First-principles data

[r²SCAN+rVV10//rev-vdW-DF2] elementary step Mo((CH3)3CN)2Cl2* → Mo(CH3C(CH2)(CH3)N)((CH3)3CN)Cl2* + H* on an O-precovered (11.4 nm⁻²) Mo(110) slab, 1.75 nm² of surface per periodic cell (remark: the same calculation in rev-vdW-DF2 missed its lab check on clean surfaces' barriers; the layer has a lower arrangement that the search missed; the barrier may be too high, as the path starts above the reactants' lowest state; the layer rearranges into a higher form than its reference, and a lower one may exist): Ea,app (from the gas-phase reactant) = -0.95 eV, TS energy shift, covered minus clean surface, gas-referenced = 4.44 eV